| Formula | Symmetry | Method | Density of states within about 0.4 eV of the Fermi level [states/eV per atom] | Spin polarisation near the Fermi level [%] | Largest spin moment on one atom [μB] | measured |
|---|---|---|---|---|---|---|
| Ga1 Ge1 Mn1 | Fmmm | HSE12s | 0.315 | -4.70 | 4.425 | Ga1 Ge1 Mn1 (Cu2Sb type, P4/nmm): ordered moment = 1.66 μB (for Mn, M(I) site) |